DFT results

Formula & System & Functional & Remark & Result \\
\hline
unsupported (100) nanosheet comprising 6 cationic layers of orthorhombic Pbcn-HfO$_2$ & hkl for a 4.9 × 5.7 × 5.2 Å cell, ε$_{biax}$ = -1.5%, bare & one-shot HSE06 on r²SCAN+rVV10 orbitals and geometries & not checked against measurements & surface energy γ (mean of both faces, relative to the equally strained crystal) 2.09 J/m²; total energy referenced to the zero-strain bulk monoclinic phase (space group P21/c) 705.7 meV per cation; ΔE$_{bulk}$ of the parent crystal at the same strain vs. the strain-free m-phase (P21/c) 79.8 meV per cation \\
m-ZrO$_2$ (-111) slab in vacuum (P21/c, 3 cation layers) & per face and per 44 Å² cell: 4 O exchanged, each for 2 F & one-shot HSE06 on r²SCAN+rVV10 orbitals and geometries & not checked against measurements & surface energy γ (mean of both faces, relative to the crystal and free HF and H2O at 0 K) -1.05 J/m²; energy measured from bulk monoclinic (P21/c) and reservoirs of free HF and H$_2$O at 0 K -484.1 meV per cation; E(products) − E(reactants) per O replaced by 2 F when the clean slab reacts with HF and liberates H$_2$O -1.451 eV; ionization energy shift with respect to the bare film (referenced to the bulk band edge, average of both faces) 2.53 eV \\
a free-standing (-101) film of 8 cation layers cut from monoclinic (P21/c) Hf0.5Zr0.5O2 & Hf and Zr in alternate planes, bare & r²SCAN+rVV10 & not checked against measurements & surface energy γ (mean of both faces) 1.73 J/m²; energy with respect to the bulk monoclinic (P21/c) phase 471.9 meV per cation; absolute vacuum-level difference between the two surfaces 0.00 eV \\